Calculated properties

- CoPtNi<sub>5</sub> in #160: DFT-PBEsol lowest zone-centre optic mode frequency (negative when imaginary) 54.32 cm-1